Calculated properties

Task: estimate the r2SCAN meta-GGA result for Sc$_2$ZrRh$_3$Ge$_3$ (Amm2).
Answer: elastic stiffness constant C$_{11}$ 239 GPa, elastic stiffness constant C$_{12}$ 120 GPa, elastic stiffness constant C$_{13}$ 130 GPa, elastic stiffness constant C$_{22}$ 275 GPa, elastic stiffness constant C$_{23}$ 102 GPa and elastic stiffness constant C$_{33}$ 258 GPa

Q: What does r²SCAN+rVV10 give for K$_3$NaPa$_2$Se$_6$ (C2/m)?
A: The calculated smallest valence-to-conduction band separation at the same k-point is 0.72 eV and the calculated band-gap energy (incl. SOC) is 0.56 eV.